PH2Cl2 (P1) / r²SCAN+D4 / formation energy: -0.5 eV per atom
KRuO3 (Pm-3m), double counting: following, kelvin: 600 / PBEsol+DMFT at 600 K / magnetic ions' share of the states at the poorer edge of the gap by DMFT, taken as 0 if there is no gap or a wide band sets it: 0.0 %
Na2CoO3 (Cmc2_1) / a test of r²SCAN+U's magnetic order (no splitting calculated) / mean altermagnetic splitting in HSE06: 0.000 eV
Cs3Lu2Zn2Cl13 (C2) / r²SCAN+rVV10 / formation energy: -2.2 eV per atom
Gd2H4Te (R-3m) / DFT (r2SCAN) / bulk modulus: 75 GPa
KPtTe (Pmma) / r²SCAN+rVV10 / formation energy: -0.6 eV per atom
Li2MgPtSi (R3m) / DFT (r2SCAN) / density: 5.79 g/cm³ / energy above competing phases: 148 meV/atom / cohesive energy: 3.50 eV/atom / states at Fermi level: 0.24 per eV per atom
CuFeCl4 (P-42c) / r²SCAN+U+rVV10 (remark: the magnetic order is undecided) / largest atomic moment: 3.83 μB / magnetisation: 0.00 T / lead of parallel spins over the best other order: 0.0 meV per magnetic atom
Cs2K2V3F10 (C2/m) / r²SCAN+U / formation energy: -3.0 eV per atom
LiFe2F5 (Fddd) / r²SCAN+U / density: 3.26 g/cm³
lead aluminate (Ama2) / r²SCAN+rVV10 / density: 5.50 g/cm³ / energy above competing phases: 28 meV/atom / cohesive energy: 5.88 eV/atom [lab value: PbAl2O4 (P21): density 5640 kg/m³]
Ca2PH (R-3m) / r²SCAN+rVV10 / net magnetic moment: 0.0 μB per atom
K2LiCuO2 (Fmmm) / DFT (r2SCAN) / net magnetic moment: 0.0 μB per atom
ν-DyBO3 (P-1) / DFT (PBE) (remark: 4f moments left out) / net magnetic moment: 0.0 μB per atom
LuNi2B2 (C2/c) / DFT (r2SCAN) / density: 9.02 g/cm³ / energy above competing phases: -4 meV/atom / cohesive energy: 5.80 eV/atom / states at Fermi level: 0.45 per eV per atom
CsPbBiBr6 (P2_1), gap: HSE06, wavelength: 589, thickness: 500 / r²SCAN+rVV10 with independent particles and HSE06's gap, at 589 nm / refractive index at 589 nm, if that lies below the direct gap: 2.25 / birefringence at 589 nm, if that lies below the direct gap: 0.038
EuRhSn2 (Cmcm) / DFT (r2SCAN) / net magnetic moment: 1.7 μB per atom
CuSn2P2 (R-3m) / rev-vdW-DF2 / volume: 20 Å³ per atom
Sr2NiH4 (P-3m1) / DFT (r2SCAN) / formation energy: -0.5 eV per atom
Li2GeIrO6 (R3) / DFT (r2SCAN) / density: 6.11 g/cm³ / cohesive energy: 4.63 eV/atom
URhPtAlSi (P4/nmm) / DFT (r2SCAN) / largest atomic moment: 2.40 μB / magnetisation: 0.00 T / size of the spin polarisation at Fermi level: 0.0 % / lead of parallel spins over the best other order: -123.3 meV per magnetic atom
Cs3Lu2Mg2Cl13 (C2) / hybrid DFT (HSE06) / calculated least direct gap: 6.33 eV
BeV2O4 (Pnma) / DFT (r2SCAN) (remark: the magnetic order is undecided) / largest atomic moment: 1.56 μB / magnetisation: 0.71 T / lead of parallel spins over the best other order: 1 meV per magnetic atom
K2CrCl4F2 (C2/m) / r²SCAN+U / volume: 23 Å³ per atom